Simulation summary

an I4/mmm BaO₂(001)/R3̄m SnSb₂Te₄(0001) junction was studied in r2SCAN+rVV10, where its work of separation (WoS) equals 0.34 J m-2, its minimum atom–atom distance between film and substrate equals 3.37 angstrom and its interface dipole Δ equals -0.25 eV.